Within PBEsol, SnGe (space group Pmna) (-1% uniaxial strain along [010]) is found to have an electronic density of states near the Fermi level (within about 0.2 eV) of 0.106 states/eV per atom, an E(ε) − E(0) of 0.750 meV per atom and a uniaxial stress σ (positive in tension) of -0.757 GPa.
Within r2SCAN, La2AsTe (space group R-3m) is found to have a lowest Γ-point phonon frequency excluding acoustic modes (imaginary reported as negative) of 97.48 cm⁻¹.
La2Co4Sb3As (space group Amm2) was studied in r2SCAN+rVV10, where its electronic density of states near the Fermi level (within about 0.4 eV) equals 0.460 states/eV per atom, its spin polarization P close to the Fermi level equals -15.29 %, its maximum site-projected spin moment equals 1.058 μB and its ΔE_mix vs. I4/mmm LaCo2As2 and I4/mmm LaCo2Sb2 equals 6.048 meV per atom.
VIrCo (space group P63/mmc) (-1.5% biaxial strain in the (0001) plane) was studied in HSE06, where its cell volume per atom equals 11.8 Å3/atom.
Within MEAM (force field), PdAl2 (space group Fm-3m) (+3.6% biaxial strain in the (001) plane) is found to have an E(ε) − E(0) of 13.96 meV per atom and an average in-plane stress (tensile positive) of 3.954 GPa.
Within r2SCAN, Ca2YS3 (space group P-3m1) (+3% uniaxial strain along [0001]) is found to have an electronic density of states near the Fermi level (within about 0.2 eV) of 0.216 states/eV per atom, an E(ε) − E(0) of 6.190 meV per atom and a uniaxial stress σ (positive in tension) of 3.015 GPa.
CuAgAl2S2Se2 (space group P1) was studied in r2SCAN, where its ΔEf equals -0.84 eV per atom.
Within PBEsol, RbPF6 (rubidium hexafluorophosphate) (space group C2/m) (remark: without LO-TO splitting) is found to have a highest phonon wavenumber at q = 0 (without LO–TO splitting) of 809 cm⁻¹.
Within LC-ωPBE, BaCaOS (space group P63mc) is found to have a calculated minimum direct band gap of 9.502 eV.
Within PET-OMAD-S+D3(BJ) (machine-learned potential), W3MoS4Te4 (space group P3m1) (-3% biaxial strain in the (0001) plane) (remark: without LO-TO splitting) is found to have a highest phonon wavenumber at q = 0 (without LO–TO splitting) of 431 cm⁻¹.
Within PET-MAD-S 1.6 (machine-learned potential), MgScTi2N (space group P4/mmm) is found to have a lowest Γ-point phonon frequency excluding acoustic modes (imaginary reported as negative) of 213.5 cm⁻¹.
TaWMo4 (space group Cmmm) (-3% biaxial strain in the (010) plane) was studied in r2SCAN (remark: without LO-TO splitting), where its highest phonon wavenumber at q = 0 (without LO–TO splitting) equals 297 cm⁻¹.